{"formula": "baddeleyite-type hafnium(IV) oxide", "case": "H_i-Nb_Hf pair, total spin moment of 0 μB in the 0 charge state and 1 μB in the -1 charge state", "xc": "HSE06", "remark": "the host also self-traps holes; such values missed their lab check", "emission bandwidth at 0 K for hole capture by a center of charge -1 [eV]": 0.52}
{"formula": "gallium mononitride", "case": "B_Ga-As_N pair, total spin moment of 1 μB in the +1 charge state and 0 μB in the 0 charge state", "xc": "HSE06", "remark": "such values missed their lab check", "free-to-bound emission linewidth at 0 K (electron capture in charge state +1) [eV]": 0.50}